Calculated properties

crystal	space group	case	method	remark	result	observed
HgZn2SeTe2	P3m1, no. 156	-	Stillinger-Weber (force field)	-	minimum optical phonon frequency ω_min at the Γ point (imaginary modes negative) 42.09 cm-1	-
In2Al3As3P2	R3m	-0.5% biaxial strain in the (0001) plane	DFT-r2SCAN	-	εs 11	-
Ti4RhPd	P4/mmm	-3% biaxial strain in the (001) plane	PET-OMat-S (machine-learned potential)	-	strain energy 12.45 meV per atom; mean biaxial stress (tension positive) -3.315 GPa	-
tantalum vanadium germanide Ta2V3Ge	R-3m, no. 166	-	WC	-	E_f -0.3 eV/atom	-
intermetallic Cu6MgAl	P-6m2, no. 187	-	DFT-HSE06	doubtful	electronic density of states near the Fermi level (within about 0.2 eV) 0.263 states/eV per atom	-
Hg4Zn3Se2Te5	R3m, no. 160	+0.8% (11-20) biaxial strain	DFT-HSE06	-	strain energy 1.045 meV per atom; mean biaxial stress (tension positive) 0.675 GPa	-
cesium gold cadmium selenide CsAuCdSe2	Cmme, no. 67	+1.5% biaxial strain in (001), no Poisson relaxation	RS-DDH	-	calculated Eg (direct) 3.557 eV	-
Sn2OBr2	C2/m, no. 12	-	vdW-DF	doubtful: it relaxed to a cell whose proportions differ from the given one's by over 8%	minimum optical phonon frequency ω_min at the Γ point (imaginary modes negative) 33.74 cm-1	-
intermetallic Ca2Zn	I4/mcm, no. 140	-	DFT-r2SCAN	doubtful: the k-mesh, or the interpolation on it, may be too coarse	maximum phonon frequency at Γ (simulation cell) 176.5 cm-1	-
AlGa3P4	P3m1	+3.6% shear strain between [0001] and [1-100]	DFT-HSE06	-	minimum optical phonon frequency ω_min at the Γ point (imaginary modes negative) 66.65 cm-1	-
CdMgSSe	R3m, no. 160	-0.75% (0001) biaxial strain	DFT-PBEsol	without LO-TO splitting	highest phonon wavenumber at q = 0 (without LO–TO splitting) 360 cm-1	-
cadmium sulfide CdS	R3m, no. 160	+2.25% (0001) biaxial strain	DFT-PBEsol	-	calculated band gap 1.0 eV	unstrained CdS (hexagonal (greenockite)): band gap = 2.42 eV (direct)